Calculated properties

Zr3C2 [C2/m] by PET-MAD-S 1.6 (machine-learned potential) (remark: without LO-TO splitting) => top optical phonon 598 cm-1
Ba2CdB2O6 [C2/m], +3% uniaxial strain along [010] by DFT (PBEsol) (remark: without LO-TO splitting) => top optical phonon 1213 cm-1